Simulation summary

DD-PBE0 predicts that an interstitial N2 molecule in amorphous InGaZnO4 of low density (5.53 g/cm³) (remark: a learned potential made the glass; not checked against measurements; a lower hop is often missed; one hop doesn't show how mobile it is) has a standard deviation over sites beside voids of the lowest single-hop barrier (charge 0, N2 moves to another place) of 1.11 eV.